crystal; method; remark; result
Al(111) on Hf-ended SrHfO3(010) (orthorhombic perovskite structure); r2SCAN+rVV10; -; interfacial distance 2.34 Å
Pm-3m YB6(111) on P63/mmc Nb2AlC(0001); r2SCAN+rVV10; -; "work of separation 3.68 J/m^2; d_min (film–substrate) 2.22 Å; ΔΦ (YB6 relative to Nb2AlC) -0.40 eV"
monoclinic BiVO4(11-1)/orthorhombic YCuS2(100) stack; r2SCAN+rVV10; -; "work of separation 0.72 J/m^2; d_min (film–substrate) 2.26 Å; interfacial dipole energy -2.20 eV"
rhombohedral BaTiO3(11-20) on top of half-Heusler HoNiSb(110); r2SCAN+rVV10 with HSE06 band edges; 4f levels left out; "valence band offset of BaTiO3 with respect to HoNiSb -3.34 eV; conduction band offset of BaTiO3 with respect to HoNiSb -0.09 eV"